DFT results

- TiIrGe (P-62c), neutral Ti vacancy, 36-atom cell, from the pure elements: TM (remark: doubtful: it includes the strain energy of another functional's geometry) defect formation enthalpy ΔHf 3.84 eV
- rhombohedral Sr2CuSi (R3m, No. 160), substitutional K on the Sr site (K_Sr) (site 2 of 2), sublattice concentration 1/26: HSE energy of substitution 1.03 eV
- hexagonal La3NiSn (P63/mmc, No. 194): r²SCAN unit-cell parameter a 7.553 Å, cell length c 5.794 Å
- double perovskite Ba2CdTeO6(110) surface, 8.8 Å slab: r²SCAN+D3(BJ)-ATM ionisation energy 5.90 eV